{"compound": "HfTa2VC3", "space_group": "R3m", "method": "SevenNet-0 (machine-learned potential)", "C44 [GPa]": 88.43, "νH": 0.333, "aggregate compressional wave velocity VP [km s⁻¹]": 5.400, "transverse wave speed cT in a polycrystalline solid [km s⁻¹]": 2.704, "θD from the mean sound velocity [K]": 388.9}